When the gas-phase reaction Zn(C2H5)2 → ZnH(C2H5) + C2H4 is calculated with CCSD(T)//PBE0-D3(BJ) (remark: the same calculation in ωB97M-V missed its lab check on main-group barriers), the ΔH‡_298 (single step) is 187.2 kJ/mol.

We ran r2SCAN-D4//ωB97X-D3(BJ) on the gas-phase protolysis WO(CH3O)3Cl + CH3OH → WO(CH3O)4 + HCl (remark: the same calculation in ωB97M-V missed its lab check on activation energies; the saddle lies below the separated products) and found that its activation enthalpy at 298 K relative to the separated reactants on the singlet surface is -14.0 kJ/mol.

When the gas-phase protolysis MoO2(acac)2 + HCOOH → MoO2(HCOO)(acac) + Hacac (Hacac: acetylacetone (enol), acac: acetylacetonate) is calculated with ωB97M-V//ωB97X-D3(BJ) (remark: this method missed its lab check on activation energies; the saddle lies below the separated products), the activation enthalpy at 298 K relative to the separated reactants on the singlet surface is -10.6 kJ/mol.

We ran r2SCAN-D4//ωB97X-D3(BJ) on the gas-phase protolysis Ta(CH3O)4(NH2) + NH3 → Ta(CH3O)3(NH2)2 + CH3OH (remark: the same calculation in ωB97M-V missed its lab check on activation energies; the saddle lies below the separated products) and found that its activation enthalpy at 298 K relative to the separated reactants on the singlet surface is 8.3 kJ/mol.

We ran PW6B95-D3(BJ)//ωB97X-D3(BJ) on the gas-phase oxygen transfer Ru(CH2CHCHCH2)(CO)2 + N2O → RuO(CH2CHCHCH2)(CO)2 + N2 (remark: the same calculation in ωB97M-V missed its lab check on activation energies; a far lower saddle may exist) and found that its activation enthalpy at 298 K relative to the separated reactants on the singlet surface is 124.5 kJ/mol.

When the gas-phase conversion of Ga(CH3)3 to Ga(CH3CH2O)(CH3)2 via protonolysis by CH3CH2OH with release of CH4 is calculated with ωB97M-V//ωB97X-D3(BJ) (remark: this method missed its lab check on activation energies), the activation enthalpy at 298 K relative to the separated reactants on the singlet surface is 30.2 kJ/mol.

We ran r2SCAN-D4//ωB97X-D3(BJ) on the gas-phase ligand exchange Ir(Me-amd)(CO)2 + SiH2Cl2 → IrCl(CO)2 + SiH2ClN(C(CH3)(NCH3))(CH3) (Me-amd: N,N'-dimethylacetamidinate) (remark: not checked against measurements; the saddle lies below the separated products) and found that its activation enthalpy at 298 K relative to the separated reactants on the singlet surface is 46.8 kJ/mol.

We ran PW6B95-D3(BJ)//ωB97X-D3(BJ) on the gas-phase conversion of TaCl4I to TaCl3I2 via protonolysis by HI with release of HCl (remark: the same calculation in ωB97M-V missed its lab check on activation energies) and found that its activation enthalpy at 298 K relative to the separated reactants on the singlet surface is 20.0 kJ/mol.

We ran r2SCAN-D4//ωB97X-D3(BJ) on the gas-phase protolysis Ti(N(CH3)2)3Cp + HI → Ti(N(CH3)2)3I + CpH (remark: the same calculation in ωB97M-V missed its lab check on activation energies; a far lower saddle may exist) and found that its activation enthalpy at 298 K relative to the separated reactants on the singlet surface is 73.8 kJ/mol.

When the gas-phase ligand exchange SiH2F2 + SiH4 → SiH3F + SiH3F is calculated with CCSD(T)//ωB97X-D3(BJ) (remark: not checked against measurements), the activation enthalpy at 298 K relative to the separated reactants on the singlet surface is 176.4 kJ/mol.

When the gas-phase protolysis Pt(acac)2 + H2O2 → Pt(acac)(OOH) + Hacac (Hacac: acetylacetone (enol), acac: acetylacetonate) is calculated with PW6B95-D3(BJ)//ωB97X-D3(BJ) (remark: the same calculation in ωB97M-V missed its lab check on activation energies; the saddle lies below the separated products; part of the path wasn't followed, so the barrier may be higher; a far lower saddle may exist), the activation enthalpy at 298 K relative to the separated reactants on the singlet surface is 42.6 kJ/mol.

When the gas-phase conversion of SiBr2(OCH3)2 to SiBr(OCH3)3 via protonolysis by CH3OH with release of HBr is calculated with ωB97M-V//ωB97X-D3(BJ) (remark: this method missed its lab check on activation energies), the activation enthalpy at 298 K relative to the separated reactants on the singlet surface is 40.8 kJ/mol.

We ran PW6B95-D3(BJ)//ωB97X-D3(BJ) on the protolysis of Mo(N(CH3)2)4 by N2H4 in the gas phase, giving Mo(N(CH3)2)3(NH2NH) and HN(CH3)2 (remark: the same calculation in ωB97M-V missed its lab check on activation energies) and found that its activation enthalpy at 298 K relative to the separated reactants on the singlet surface is 44.3 kJ/mol.

We ran CCSD(T)//ωB97X-D3(BJ) on the gas-phase conversion of Ta(OH)2F3 to Ta(OH)3F2 via protonolysis by H2O with release of HF (remark: the same calculation in ωB97M-V missed its lab check on activation energies; the saddle lies below the separated products; its basis overbinds saddles with such heavy atoms, so the barrier is probably too low) and found that its activation enthalpy at 298 K relative to the separated reactants on the singlet surface is 10.9 kJ/mol.

We ran PW6B95-D3(BJ)//ωB97X-D3(BJ) on the gas-phase oxidative addition PtCl2(CO) + SiHCl3 → PtH(SiCl3)Cl2(CO) (remark: the same calculation in ωB97M-V missed its lab check on activation energies) and found that its activation enthalpy at 298 K relative to the separated reactants on the singlet surface is -33.6 kJ/mol.

We ran CCSD(T)//ωB97X-D3(BJ) on the gas-phase conversion of SnHCl3 to SnH2Cl2 via protonolysis by H2 with release of HCl (remark: the same calculation in ωB97M-V missed its lab check on activation energies; its basis overbinds saddles with such heavy atoms, so the barrier is probably too low) and found that its activation enthalpy at 298 K relative to the separated reactants on the singlet surface is 192.1 kJ/mol.